DFT results

MACE-MPA-0 (machine-learned potential) gives the neutral Va_Br defect (site 2 of 3) in MoBr4 (space group C2/m, #12) (30-atom simulation cell, Mo-rich chemical potentials) (remark: doubtful: it includes the strain energy of another functional's geometry) an energy of formation of 0.66 eV.

r²SCAN predicts that a neutral Ca vacancy in Ca2Rh3PtSn4 (space group P-4m2) (30-atom cell, from the pure elements) has an energy of formation of 3.22 eV.

vdW-DF2 predicts that the neutral O_i defect in NaSrTa2O6 (space group Cmmm, #65) (30-atom supercell, elemental reference states) (remark: doubtful: it includes the strain energy of another functional's geometry) has an energy of formation of -1.65 eV.

DFT-LDA predicts that the neutral Ge_i defect in RbGeO6I (space group P312, #149) (27-atom supercell, elemental reference states) has an energy of formation of -0.73 eV.

MACE-MPA-0 (machine-learned potential) predicts that the neutral Va_O defect (site 4 of 10) in ordered MgHf0.5Ti1.5O5 (space group Cm, #8) (48-atom supercell, elemental reference states) has an energy of formation of 5.74 eV.

r²SCAN gives the neutral Va_Ba defect in Ba6Ga5O (space group R-3c, #167) (24-atom supercell, elemental reference states) an energy of formation of 1.21 eV.

GGA-PBEsol predicts that the neutral Va_As defect (next to 4 Pd, 2 Ti and 2 Zr) in HfZrTiPd4As4 (space group P1, #1) (33-atom supercell, elemental reference states) has an energy of formation of 3.12 eV.

r²SCAN+rVV10 gives a neutral Sn vacancy (2-fold site) in CaFeSn3 (space group I4mm) (25-atom cell, from the pure elements) (remark: doubtful: it includes the strain energy of another functional's geometry) an energy of formation of 0.58 eV.

N12 gives the neutral Va_Ni defect in ScPtPdNi (space group Pmmm, #47) (32-atom supercell, elemental reference states) (remark: doubtful: it includes the strain energy of another functional's geometry) an energy of formation of 1.53 eV.

GGA-PBEsol predicts that a neutral S vacancy in In3GaTe3S (space group Cm) (32-atom cell, from the pure elements) has an energy of formation of 1.84 eV.

PET-OMat-S (machine-learned potential) gives a neutral Sb vacancy in Sc10Sn3Sb3 (space group P-62m) (32-atom cell, from the pure elements) an energy of formation of 3.67 eV.

r²SCAN-L predicts that the neutral Va_Ga defect (site 2 of 3) in Ga6PAs5 (space group P-4m2, #115) (24-atom supercell, elemental reference states) (remark: doubtful: it includes the strain energy of another functional's geometry) has an energy of formation of 3.39 eV.

MACE-MPA-0 (machine-learned potential) predicts that the neutral H_i defect in Sc4Ru3Co (space group I4/mmm, #139) (32-atom supercell, elemental reference states) has an energy of formation of -0.85 eV.

r²SCAN gives the neutral Va_In defect (site 3 of 3) in In3Ga3As4Sb2 (space group Pm, #6) (24-atom supercell, elemental reference states) (remark: doubtful) an energy of formation of 2.44 eV.

r²SCAN+SOC gives a neutral Ag vacancy (site 1 of 7) in AuAg14Bi (space group Amm2) (32-atom cell, from the pure elements) (remark: doubtful: it includes the strain energy of another functional's geometry) an energy of formation of 0.88 eV.

GGA-PBEsol predicts that a neutral I vacancy in TlMnSbI6 (space group P312) (27-atom cell, from the pure elements) has an energy of formation of 1.89 eV.

r²SCAN gives the neutral Va_S defect in a sheet of HfSSe (36-atom supercell, elemental reference states) an energy of formation of 3.98 eV.

MACE-MPA-0 (machine-learned potential) gives a neutral Si-on-B antisite in YFe2BSi (space group I4mm) (25-atom cell, from the pure elements) an energy of formation of -0.72 eV.

GGA-PBEsol gives the neutral W_Mn defect (site 1 of 4) in ordered W0.75Mo0.25Mn2 (space group P3m1, #156) (36-atom supercell, elemental reference states) an energy of formation of 1.31 eV.

r²SCAN+SOC predicts that the neutral Va_C defect (site 5 of 5) in Si8C7Ge (space group Pmm2, #25) (64-atom supercell, elemental reference states) has an energy of formation of 4.32 eV.

GGA-PBEsol predicts that a neutral Si vacancy (next to 3 Ge, 3 Mo, 2 Si and 2 Ta) in TaMo3Ge4Si4 (space group Pm) (24-atom cell, from the pure elements) has an energy of formation of 4.14 eV.

DFT-LDA predicts that the neutral Va_Sn defect in PtSnTe (space group Pca2_1, #29) (24-atom supercell, elemental reference states) (remark: doubtful: it includes the strain energy of another functional's geometry) has an energy of formation of 3.71 eV.

PET-MAD-S 1.6 (machine-learned potential) predicts that the neutral F_i defect in RaWF6 (space group R-3m, #166) (24-atom supercell, elemental reference states) has an energy of formation of -4.58 eV.

MACE-MPA-0 (machine-learned potential) gives the neutral Va_Ge defect (site 2 of 3) in Sr2PtNi3Ge4 (space group P-4m2, #115) (30-atom supercell, elemental reference states) an energy of formation of 1.59 eV.

r²SCAN+rVV10 predicts that a neutral O interstitial in CsCl-type CaPd (space group Pm-3m) (32-atom cell, Ca-rich) has an energy of formation of -4.03 eV.

HSE gives the neutral La_Al defect (site 2 of 2) in LaBiAl2O6 (space group R3, #146) (40-atom supercell, elemental reference states) an energy of formation of 4.73 eV.

HSE predicts that a neutral O vacancy (4-fold site) in BaH4O3 (space group Pmc21) (32-atom cell, from the pure elements) has an energy of formation of 3.73 eV.

r²SCAN+SOC gives the neutral Va_Pt defect (next to 4 Pt, 4 Ta and 4 Zn) in TaPt4Zn3 (space group P4/mmm, #123) (32-atom supercell, elemental reference states) an energy of formation of 2.55 eV.

MS-B86bl predicts that the neutral S_i defect in Ba3Nb2S7 (space group I4/mmm, #139) (24-atom supercell, elemental reference states) (remark: doubtful: it includes the strain energy of another functional's geometry) has an energy of formation of 0.97 eV.

GGA-PBEsol gives the neutral Va_Se defect (site 4 of 5) in ordered Cd0.4Zn0.6Se (space group R3m, #160) (40-atom supercell, elemental reference states) an energy of formation of 2.37 eV.

r²SCAN gives the neutral Cu_Ni defect in LaNiCu2 (space group R3m, #160) (32-atom supercell, elemental reference states) an energy of formation of 0.14 eV.

HSE gives a neutral Li interstitial in Li2MgCdBi2 (space group P-4m2) (24-atom cell, from the pure elements) (remark: doubtful: it includes the strain energy of another functional's geometry) an energy of formation of 0.24 eV.